Ni₂AuPtSi₂ (P3m1) / HSEsol / DOS near E_F (about ±0.2 eV): 0.290 states/eV per atom
MAX-phase GaMo₂C / OFR2 / DOS near E_F (about ±0.2 eV): 0.569 states/eV per atom
Ag₄TiMg₃ (P4/mmm), at the lattice parameters of Mg₃ScAg₄ / HSE / DOS near E_F (about ±0.2 eV): 0.483 states/eV per atom
AgSb₃ (R3̄m) / OFR2 / DOS near E_F (about ±0.2 eV): 0.503 states/eV per atom / Fermi velocity averaged over the Fermi surface: 9.927 10⁵ m/s
ordered Sn₀.₂₅Si₀.₇₅ (Cmcm), ε_biax = -0.75% in the (100) plane / WC / DOS near E_F (about ±0.2 eV): 0.192 states/eV per atom
Y₂Sb (P4/nmm) / vdW-DF-cx / DOS near E_F (about ±0.2 eV): 0.796 states/eV per atom
InPd₃ (Pm3̄m), ε_biax = -1.5% in the (111) plane / r²SCAN / DOS near E_F (about ±0.2 eV): 0.717 states/eV per atom / Fermi velocity averaged over the Fermi surface: 3.929 10⁵ m/s / strain energy per atom: 6.400 meV/atom / average in-plane stress (σ_xx + σ_yy)/2 (tensile > 0): -4.435 GPa
Zr₂CSn (R3̄m) / GGA-PBEsol / DOS near E_F (about ±0.2 eV): 0.529 states/eV per atom / Fermi velocity averaged over the Fermi surface: 4.687 10⁵ m/s / Voigt–Reuss–Hill shear modulus: 62.48 GPa / Young's modulus (Voigt–Reuss–Hill average): 161.2 GPa / elastic tensor component C11: 220.9 GPa / elastic tensor component C12: 56.97 GPa; vs expt.: Zr2CSn (211 MAX phase, P63/mmc): Young's modulus 178 GPa
VPdAl2 (P4/mmm) / DFT-LDA / DOS near E_F (about ±0.2 eV): 0.686 states/eV per atom / Fermi velocity averaged over the Fermi surface: 3.235 10⁵ m/s
InAgScY (F4̄3m) / HSE / DOS near E_F (about ±0.2 eV): 0.496 states/eV per atom / Fermi velocity averaged over the Fermi surface: 4.074 10⁵ m/s
SnGe (P3m1) / r2SCAN-L / DOS near E_F (about ±0.2 eV): 0.135 states/eV per atom
CuTa₅ (C2/m) / HSE / DOS near E_F (about ±0.2 eV): 0.659 states/eV per atom
RhMoTiTa (P4mm) / GGA-PBEsol / DOS near E_F (about ±0.2 eV): 0.554 states/eV per atom / Fermi velocity averaged over the Fermi surface: 3.054 10⁵ m/s / Voigt–Reuss–Hill shear modulus: 72.27 GPa / Young's modulus (Voigt–Reuss–Hill average): 195.7 GPa / elastic tensor component C11: 336.8 GPa / elastic tensor component C12: 189.1 GPa
CaGe2Zn2 (I4/mmm), on the lattice of CaCu2Zn2 / vdW-DF2 / DOS near E_F (about ±0.2 eV): 0.402 states/eV per atom
CuNiLaSi (P6̄m2), at the lattice parameters of SrNiCuSi / GGA-PBEsol / DOS near E_F (about ±0.2 eV): 0.732 states/eV per atom
tungsten mononitride (P6₃mc) / HSE / DOS near E_F (about ±0.2 eV): 0.595 states/eV per atom / Fermi velocity averaged over the Fermi surface: 3.950 10⁵ m/s